Simulation summary

We ran r²SCAN+rVV10 on the band of the bend of OH bonded to Si (mixed with the Si-O stretch of OH bonded to Si; motion of the slab's own bonds; 2 modes per cell) at the reacting site before the step O-HfI3* + H2O → O-HfI2(OH)* + HI (earlier: HfI4 binds at O-H and loses I as HI) on Q³ α-cristobalite SiO2(101) surface (4.9 SiOH nm⁻²) (1.6 nm² cell) (remark: such values missed their lab check in r2SCAN+rVV10) and found that its intensity-weighted centroid of the harmonic frequencies is 872 cm-1.